Simulation summary

formula	system	theory	shortest W–W bond [angstrom]	d_max(W–W) [angstrom]	r(W_surf–N_ads) [angstrom]
pristine W(110)	surface W atom (bonded to 10 W, and to N of the adsorbate; 0.1 Å above the adsorbate-free surface's top heavy atom) beside intact adsorbed NMe3, adsorption density 0.88 nm⁻²	r2SCAN+rVV10	2.75	3.19	2.39